First-principles data

ZrPd<sub>2</sub>Al (space group Immm, orthorhombic)
functional: EAM (force field)
remark: doubtful
average volume per atom: 17.9 Å^3/atom